AgCdAsO4 in Pnma, (201) surface, on: cation / r2SCAN meta-GGA / adsorption energy of H2O on a metal or metalloid ion -0.98 eV / adsorption energy of NH3 on a metal or metalloid ion -1.26 eV / adsorption energy of H2O on a metal or metalloid ion less that of NH3 0.28 eV
ordered AgIn0.5Ga0.5O2 in P-3m1, No. 164, (10-10) face / r2SCAN meta-GGA / adsorption energy of H2O on a metal or metalloid ion -0.79 eV / adsorption energy of CO on a metal or metalloid ion -0.31 eV / adsorption energy of CO on a metal or metalloid ion less that of H2O 0.48 eV
MgFeCrO4 in Imma, No. 74, (110) face / r²SCAN+U / adsorption energy of H2O on a metal or metalloid ion -0.54 eV / adsorption energy of NH3 on a metal or metalloid ion -0.65 eV / adsorption energy of H2O on a metal or metalloid ion less that of NH3 0.10 eV
brunogeierite (iron orthogermanate), (001) face / r²SCAN+U / adsorption energy of H2O on a metal or metalloid ion -0.68 eV / adsorption energy of CO on a metal or metalloid ion -0.51 eV / adsorption energy of CO on a metal or metalloid ion less that of H2O 0.18 eV
SnV3O9 in Cc, No. 9, (010) face / r²SCAN+U / adsorption energy of H2O on a metal or metalloid ion -1.14 eV / adsorption energy of NH3 on a metal or metalloid ion -1.59 eV / adsorption energy of H2O on a metal or metalloid ion less that of NH3 0.45 eV
iron(II) titanate in P-1, No. 2, (010) face, on: cation / r²SCAN+U (remark: with the H2O split) / adsorption energy of H2O on a metal or metalloid ion -1.31 eV / adsorption energy of H2O on a metal or metalloid ion less that of NH3 0.02 eV
KMn5(SeO3)6 in C2/c, No. 15, (001) face / r²SCAN+U / adsorption energy of H2O on a metal or metalloid ion -0.78 eV / adsorption energy of NH3 on a metal or metalloid ion -0.85 eV / adsorption energy of H2O on a metal or metalloid ion less that of NH3 0.07 eV
Pb2V3O9 in Cc, No. 9, (010) face / r²SCAN+U / adsorption energy of H2O on a metal or metalloid ion -0.93 eV / adsorption energy of NH3 on a metal or metalloid ion -0.88 eV / adsorption energy of H2O on a metal or metalloid ion less that of NH3 -0.04 eV
SrMn3(PO4)3 in Imma, (010) surface / r²SCAN+U / adsorption energy of H2O on a metal or metalloid ion -0.98 eV / adsorption energy of CO on a metal or metalloid ion -0.28 eV / adsorption energy of CO on a metal or metalloid ion less that of H2O 0.70 eV
α-MnMoO4-type chromium vanadate, (110) face / r²SCAN+U / adsorption energy of H2O on a metal or metalloid ion -1.02 eV / adsorption energy of NH3 on a metal or metalloid ion -1.34 eV / adsorption energy of H2O on a metal or metalloid ion less that of NH3 0.32 eV
Bi10Mo3O24 in C2, No. 5, (100) face / r2SCAN meta-GGA / adsorption energy of H2O on a metal or metalloid ion -0.56 eV / adsorption energy of NH3 on a metal or metalloid ion -0.61 eV / adsorption energy of H2O on a metal or metalloid ion less that of NH3 0.05 eV
huntite-type erbium iron borate in R32, No. 155, (10-11) face / r²SCAN+U (remark: with the H2O split) / adsorption energy of H2O on a metal or metalloid ion -1.38 eV / adsorption energy of CO on a metal or metalloid ion less that of H2O 0.79 eV
tetragonal strontium nickel tungstate, (101) face / r2SCAN meta-GGA / adsorption energy of H2O on a metal or metalloid ion -0.87 eV / adsorption energy of NH3 on a metal or metalloid ion -0.73 eV / adsorption energy of H2O on a metal or metalloid ion less that of NH3 -0.15 eV
brownmillerite Sr2In2O5 in Ima2, (010) surface / r2SCAN meta-GGA (remark: with the H2O split) / adsorption energy of H2O on a metal or metalloid ion -2.44 eV
Al4TiO8 in C2/m, (20-1) surface / r2SCAN meta-GGA / adsorption energy of H2O on a metal or metalloid ion -1.55 eV / adsorption energy of NH3 on a metal or metalloid ion -1.58 eV / adsorption energy of H2O on a metal or metalloid ion less that of NH3 0.03 eV
Ba3ZnO4 in R-3c, (0001) surface / r2SCAN meta-GGA (remark: with the H2O split) / adsorption energy of H2O on a metal or metalloid ion -1.67 eV